Calculated properties

Formula & Symmetry & Theory & Bulk modulus [GPa] \\
\hline
CuAu$_4$Sn & C2/m & DFT-r2SCAN & 117 \\